Simulation summary

With BEEF-vdW, we obtain for the Cd$_{\mathrm{Zn}}$ defect (site 1 of 3) in monoclinic Sn$_{3}$Zn$_{3}$Cu$_{6}$S$_{8}$Se$_{4}$ (Cm) (site fraction 1/6) a calculated ε(lowest unoccupied) − ε(highest occupied) of 0.000 eV. Calculations on the neutral V$_{\mathrm{Ge}}$ defect (site 3 of 3) in monoclinic Sn$_{2}$Ge$_{3}$Si$_{7}$ (Pm) (cell size N$_{atoms}$ = 24) with PBEsol+SOC yield a calculated ε(lowest unoccupied) − ε(highest occupied) of 0.000 eV. Calculations on the S$_{\mathrm{Sb}}$ defect (site 1 of 2) in tetragonal In$_{7}$P$_{2}$As$_{2}$Sb$_{3}$ (I-4m2) (site fraction 1/6) with r2SCAN+SOC yield a calculated ε(lowest unoccupied) − ε(highest occupied) of 0.000 eV. Calculations on orthorhombic V$_{2}$CaO$_{5}$ (Pmmn) with HSE06 yield a calculated ε(lowest unoccupied) − ε(highest occupied) of 3.261 eV and a maximum spin magnetic moment on a single atom of 0.783 μ_B. Calculations on the Hg$_{\mathrm{Zn}}$ defect in triclinic Zn$_{2}$CuP$_{2}$O$_{8}$ (P-1) (site fraction 1/4) with DD-r2SCANH yield a calculated ε(lowest unoccupied) − ε(highest occupied) of 5.288 eV, a total spin magnetic moment of the cell of 2 μ_B and a maximum spin magnetic moment on a single atom of 0.816 μ_B. With r2SCAN+rVV10, we obtain for the Ge$_{\mathrm{C}}$ defect in 3R graphite (C) (site fraction 1/64) a calculated ε(lowest unoccupied) − ε(highest occupied) of 0.016 eV. Calculations on monoclinic SnHgAg$_{2}$STe$_{3}$ (Cm) with PBEsol yield a calculated ε(lowest unoccupied) − ε(highest occupied) of 0.000 eV. Calculations on the neutral Vac$_{\mathrm{O}}$ defect (site 3 of 4) in tetragonal V$_{5}$Cs$_{2}$O$_{13}$ (I4mm) (cell size N$_{atoms}$ = 40) with HSE06 yield a calculated ε(lowest unoccupied) − ε(highest occupied) of 2.043 eV, a total spin magnetic moment of the cell of 4 μ_B and a maximum spin magnetic moment on a single atom of 1.339 μ_B. Calculations on the neutral V$_{\mathrm{F}}$ defect in trigonal CoS$_{2}$O$_{6}$F$_{2}$ (P-3) (cell size N$_{atoms}$ = 33) with CAM-B3LYP yield a calculated ε(lowest unoccupied) − ε(highest occupied) of 5.856 eV, a total spin magnetic moment of the cell of 8 μ_B and a maximum spin magnetic moment on a single atom of 2.705 μ_B. Calculations on hexagonal Nb$_{5}$Ta$_{2}$N$_{7}$ (P-6m2) with r²SCAN yield a calculated ε(lowest unoccupied) − ε(highest occupied) of 0.000 eV. Calculations on the Ga$_{\mathrm{Si}}$ defect (next to 1 C) in orthorhombic Si$_{6}$CGe$_{5}$ (C222) (site fraction 1/12) with PBEsol+D3 yield a calculated ε(lowest unoccupied) − ε(highest occupied) of 0.000 eV. Calculations on the O$_{\mathrm{N}}$ defect (next to 1 Al and 3 Ga) in trigonal AlGa$_{3}$N$_{2}$P$_{2}$ (P3m1) (site fraction 1/8) with WC yield a calculated ε(lowest unoccupied) − ε(highest occupied) of 0.000 eV. Calculations on orthorhombic In$_{3}$As$_{2}$Sb (Pmm2) with SCAN yield a calculated ε(lowest unoccupied) − ε(highest occupied) of 0.000 eV. Calculations on the Mg$_{\mathrm{Pb}}$ defect in plattnerite (PbO$_{2}$) (with 12.5% magnesium) with r2SCAN+rVV10 yield a calculated ε(lowest unoccupied) − ε(highest occupied) of 0.000 eV. Calculations on the neutral Se$_{\mathrm{i}}$ defect in trigonal KCsSeF$_{6}$ (P312) (cell size N$_{atoms}$ = 27) with DD-r2SCANH yield a calculated ε(lowest unoccupied) − ε(highest occupied) of 4.884 eV, a total spin magnetic moment of the cell of 2 μ_B and a maximum spin magnetic moment on a single atom of 1.141 μ_B. Calculations on the As$_{\mathrm{S}}$ defect in roquesite (InCuS$_{2}$) (site fraction 1/16) with LDA yield a calculated ε(lowest unoccupied) − ε(highest occupied) of 0.000 eV.